Formula, Space group, Method, Hill shear modulus [GPa], Aggregate Young's modulus Y (VRH) [GPa], Polycrystalline Poisson's ratio ν (Hill average)
O5Pb3Ti, P2_1, DFT (PBEsol), 21.19, 47.95, 0.131